DFT results

At the r²SCAN+rVV10 level, Pr-doped monoclinic ZrO2 (P21/c) with Pr on 12.5% of cation sites and charge-compensating vacancies on 3.12% of O sites (fully relaxed Zr28Pr4O62 supercell, one special quasi-random structure) (remark: not checked against measurements) shows a mean optical dielectric constant of 4.77.

At the PBEsol level, Mg,Ta-codoped polar orthorhombic Hf0.5Zr0.5O2 (Pca2₁) with 3.12% Mg and 6.25% Ta on the cation sites (fully relaxed Zr15Hf14Ta2MgO64 supercell, one special quasi-random structure) (remark: not checked against measurements) shows a mean optical dielectric constant of 5.35.